At the r2SCAN with HSE06 band edges level, a praseodymium vacancy (V_Pr) in PrBO3 [Pnma] (in the growth limit that most favours this defect) (remark: further charges may be stable) shows a formation energy with Fermi level at valence band top (charge +3) of 6.77 eV, a formation energy with Fermi level at valence band top (charge +1) of 5.96 eV, a formation energy with Fermi level at valence band top (charge 0) of 7.67 eV, a formation energy with Fermi level at valence band top (charge -1) of 7.94 eV, a formation energy with Fermi level at valence band top (charge -2) of 8.80 eV and a formation energy with Fermi level at valence band top (charge -3) of 10.89 eV.
At the r2SCAN+rVV10 with HSE06 band edges level, a nitrogen interstitial (N_i) in cubic InP [F-43m] (in the growth limit that most favours this defect) shows a formation energy with Fermi level at valence band top (charge +1) of 2.85 eV, a formation energy with Fermi level at valence band top (charge 0) of 3.49 eV and a formation energy with Fermi level at valence band top (charge -1) of 4.74 eV.